First-principles data

Crystal & Symmetry & System & Functional & Change in volume [%] \\
\hline
ordered In₀.₅Al₀.₅Sb & P4̄m2 & pressurized to 8 GPa & DFT (r2SCAN) & -11.51 \\